DFT results

[r2SCAN] N6ScV6YZr4 (space group No. 25): magnetization M = 0.00 μB per atom
[r2SCAN] FeV3N4 (space group P-6m2): magnetization M = 0.00 μB per atom
[r2SCAN] O4Sc2V (space group No. 2): magnetization M = 0.00 μB per atom
[r2SCAN] La2AcNi6B6C3 (space group Immm): magnetization M = 0.00 μB per atom